DFT results

SevenNet-0 (machine-learned potential) run on CuAlSeTe (I212121), Sb substituting for Se, 1 in 8 finished: ΔE_sub = 1.37 eV
r2SCAN run on ZrNiAuAl (#187) finished: density of states within about 0.4 eV of the Fermi energy = 0.424 states/eV per atom
HSE06 run on β-Y2Si2O7 (C2/m), Zn substituting for Si, 1 in 6 finished: calculated widest gap in the density of states around EF = 3.890 eV, calculated electronic gap between occupied and empty levels = 1.628 eV, net magnetic moment of the simulation cell (spin only) = 2 μB, maximum local spin moment = 0.823 μB
r2SCAN run on Sc₄PAsBiSb (#74) finished: density of states within about 0.4 eV of the Fermi energy = 0.193 states/eV per atom, mixing energy relative to Sc₄PAsBi₂ and Sc₄PAsSb₂ in the Imma structure = -10.18 meV/atom
HISS+SOC run on Ba₂MgZn₃Si₄ (#115), lead substitutional on silicon (site 1 of 3), x_Pb = 25% finished: density of states within about 0.4 eV of the Fermi energy = 0.126 states/eV per atom
vdW-DF2 run on K₄InBr₂Cl₃ (#12) (remark: doubtful: it includes the strain energy of another functional's geometry) finished: formation energy = -2.12 eV/atom
HSE06 run on Co2AlSi, (110) film, about 8 Å thick (on the ordered crystal's own axes) (remark: doubtful: the cells may be in different spin or electronic states, so their differences needn't come from the stated change) finished: workfunction = 5.11 eV
SevenNet-0 (machine-learned potential) run on KCaClBr2 (Cmcm), (110) surface, 12.1 Å film finished: surface energy = 0.22 J/m^2
r2SCAN run on CaY₃Si₈ (#115), neutral yttrium vacancy (site 1 of 2), 24-atom cell, μi = μi(pure element) (remark: doubtful) finished: E_f = 2.75 eV
SG4 run on La₅Ga₂Sn (#140), neutral antisite tin on the gallium sublattice, 32-site supercell finished: density of states within about 0.4 eV of the Fermi energy = 1.155 states/eV per atom
r2SCAN run on La2Ni2O5 (P42/m) finished: electron band mass = 2.12 m₀
HSE06 run on CdAl₄SbAs₃Se (#6) finished: harmonic mean of the directional hole effective masses = 0.305 m₀, median optical transition energy = 4.961 eV
r2SCAN+rVV10+SOC run on Ti₂CoCu₃Al₂ (#6) finished: density of states within about 0.4 eV of the Fermi energy = 0.642 states/eV per atom
r2SCAN+rVV10 run on FeNiGa₂ (#123), zinc substitutional on gallium, 1-in-16 replacement finished: density of states within about 0.4 eV of the Fermi energy = 0.434 states/eV per atom
PBEsol run on Zn2Ga3In3 (C2/m) finished: mean atomic volume = 19.8 A^3/atom
r2SCAN run on (11-20)-oriented Hf₂PSe surface (#160), 7.2 Å slab finished: density of states within about 0.2 eV of the Fermi energy = 0.506 states/eV per atom